* beta-GaAlO3 (001) surface (C2/m), 5.6 Å thin film: HSE06@PBE E_vac − E_VBM 8.41 eV
* MgZnSe2 (magnesium zinc selenide) (P6_3mc), (10-10)-oriented surface, 7.2 Å thin film: HSE06@PBE E_vac − E_VBM 6.56 eV
* GeSb2SeTe3, 2D sheet: DFT-PBE (remark: doubtful) E_vac − E_VBM 4.42 eV
* BaH2 (Pnma), (010) surface, 10.3 Å film: DFT-r2SCAN E_vac − E_VBM 3.96 eV
* α-quartz SiO2 (P3121), (0001) surface, 7.3 Å film: DFT-PBEsol E_vac − E_VBM 8.49 eV [lab value: SiO2 (amorphous): ionisation energy 9.4 eV]
* HfTiS6 (hafnium titanium sulfide) (Pm), 2D sheet, 1 monolayer: DFT (LDA) (remark: doubtful) E_vac − E_VBM 5.99 eV
* Mo2S3Se (C2/m), 2D sheet, 3-layer: HSE06@PBE (remark: doubtful) E_vac − E_VBM 5.17 eV
* SnSiO4 (001) surface (P-42_1m), 11.9 Å thin film: PW91 E_vac − E_VBM 5.22 eV